Q: What does r2SCAN meta-GGA give for BiAgFr2Br6 (Fm-3m)?
A: The cell volume per atom is 36.9 Å³ per atom.

Q: What does HSE06 hybrid DFT give for Hg4Be2TeSe5 (Cm) (-4.5% biaxial strain in the (001) plane, other dimensions held)?
A: The computed bandgap is 1.14 eV.

Task: estimate the DFT (PBEsol) result for Cd3Se2Te (I-4m2).
Answer: cell volume per atom 30.2 Å³ per atom

Q: What does DFT-LDA give for In3Ge2Bi2 (C2/m)?
A: The N(E) within ~0.2 eV of EF is 0.395 states/eV per atom.

Q: What does DFT (PBEsol) give for Mg3BeTe3S (Cm)?
A: The static εr is 8.5.

Task: estimate the GW (G0W0 from r²SCAN) result for SnZrHfS6 (Cm).
Answer: computed lowest direct bandgap 2.261 eV

Task: estimate the DFT (PBEsol) result for MoW4NbC6 (P-6m2).
Answer: resistivity ρ at 300 K 18.9 μΩ cm

Q: What does MACE-MPA-0 (machine-learned potential) give for Rb2LaScS4 (P2/m)?
A: The bulk modulus B0 is 40 GPa.

Task: estimate the r²SCAN+rVV10 result for ZnAu2Pd (I-4m2).
Answer: cell volume per atom 15.7 Å³ per atom

Q: What does HISS give for Bi2Rh2SeS (P21)?
A: The cell volume per atom is 19.9 Å³ per atom.

Q: What does HSE06 hybrid DFT give for InCo3Mg2 (Cmmm) (remark: doubtful)?
A: The cell volume per atom is 16.9 Å³ per atom.

Q: What does DFT-LDA give for ClF (chlorine monofluoride) (P21/c) (at 6 GPa)?
A: The computed bandgap is 1.24 eV.